DFT results

Task: estimate the PET-OMAD-S (machine-learned potential) result for a neutral silicon vacancy (8-fold site) in C49 TiSi$_{2}$ (Cmcm, no. 63) (30-atom supercell, Ti-rich conditions).
Answer: ΔE$_{f}$ 0.59 eV

Task: estimate the DFT-HSE06 result for a neutral rhodium vacancy in barium rhodium bismuth oxide (Ba$_{3}$Rh$_{2}$BiO$_{9}$) (P-3m1, no. 164) (30-atom supercell, referenced to the pure elements) (remark: doubtful: it includes the strain energy of another functional's geometry).
Answer: ΔE$_{f}$ 4.08 eV

Q: What does PET-OMAD-S (machine-learned potential) give for a neutral Ag vacancy (site 2 of 3) in LaAg6Al6 (C2/m) (26-atom cell, from the pure elements)?
A: The ΔE$_{f}$ is 1.09 eV.

Q: What does DFT-r2SCAN give for a neutral Y-on-Au antisite (next to 6 Au and 8 Y) in Y4Au5In (P4/mmm) (40-atom cell, from the pure elements)?
A: The ΔE$_{f}$ is 2.86 eV.